| Crystal | Case | Theory | Remark | Stable charge state with the Fermi level at the VBM of orthorhombic HfO2 [e] | Most stable charge state for E_F at the conduction band minimum of orthorhombic HfO2 [e] |
|---|---|---|---|---|---|
| interstitial H near the interface of orthorhombic HfO2(100) on amorphous Al2O3 | 6.3 Å into the orthorhombic HfO2 from interface 2, bonded to 1 O at charge +1, bonded to 2 Hf at charge -1 | DFT-HSE06 | one site in one model; shallow levels aren't counted; its depth differs with its charge | 1 | -1 |
| interstitial H near the interface of orthorhombic HfO2(100) on amorphous SiO2 | 1.9 Å into the amorphous SiO2 from interface 1, bonded to 1 O at charge +1, bonded to 1 Si at charge -1 | DFT-r2SCAN | one site in one model; shallow levels aren't counted; its depth differs with its charge | 1 | -1 |